First-principles data

Crystal & Case & Theory & Remark & Result \\
\hline
Rh(1,5-cyclooctadiene)* → Rh(cyclo[CH$_2$CH$_2$CHCHCH$_2$CHCHCH])* + H* on the Rh(100) surface & cod: 1,5-cyclooctadiene & harmonic transition-state theory on RPBE//rev-vdW-DF2 & - & log10 of the forward rate constant in s⁻¹ at 200 °C 0.6; log10 of the forward rate constant in s⁻¹ at 300 °C 2.6; log10 of the forward rate constant in s⁻¹ at 400 °C 4.1; log10 of the reverse rate coefficient in s⁻¹ per surface site at 300 °C, for unit coverages of the reacting species 7.0 \\
the reaction CH3CH2OH* → CH3CH2O* + H* on Ir(111) precovered with 1.9 (EtCp) per nm² & 1.61 nm² cell & harmonic transition-state theory on r²SCAN+rVV10//rev-vdW-DF2 & the same calculation in rev-vdW-DF2 missed its lab check on clean surfaces' barriers & log10 of the forward rate constant in s⁻¹ at 200 °C 6.1; log10 of the forward rate constant in s⁻¹ at 300 °C 7.0; log10 of the forward rate constant in s⁻¹ at 400 °C 7.7; log10 of the reverse rate coefficient in s⁻¹ per surface site at 300 °C, for unit coverages of the reacting species 8.0 \\
BH$_2$N(C(CH$_3$)(NCH$_3$))(CH$_3$)* → Me-amd* + BH$_2$* on the Ru(10$\bar{1}$1) surface & Me-amd: N,N'-dimethylacetamidinate & harmonic transition-state theory on RPBE//rev-vdW-DF2 & a lower, chelated state may have been missed & log10 of the forward rate constant in s⁻¹ at 200 °C 2.4; log10 of the forward rate constant in s⁻¹ at 300 °C 4.4; log10 of the forward rate constant in s⁻¹ at 400 °C 5.8 \\
H$_2$* dissociation to 2 H* on Mo(110) pre-covered with 6.2 I atoms/nm² & in-plane cell area 1.12 nm² & harmonic transition-state theory on rev-vdW-DF2 & this method missed its lab check on clean surfaces' barriers & log10 of the forward rate constant in s⁻¹ at 200 °C 13.0; log10 of the forward rate constant in s⁻¹ at 300 °C 13.0; log10 of the forward rate constant in s⁻¹ at 400 °C 13.0; log10 of the reverse rate coefficient in s⁻¹ per surface site at 300 °C, for unit coverages of the reacting species 4.9; log10 of the reactive sticking probability at 300 °C, assuming no blocking by the layer -0.5 \\